[DFT (r2SCAN)] molecular O2 interstitial defect in low-density a-InGaZnO4 (5.53 g/cc), site by a void, relaxed structure for q = 0: triplet O2, zero metal coordination on each O (remark: a learned potential made the glass; not checked against measurements, and a related check on crystals missed; one site in one model; includes a lasting rearrangement of the glass): transition level below conduction band (0/-1) = -0.10 eV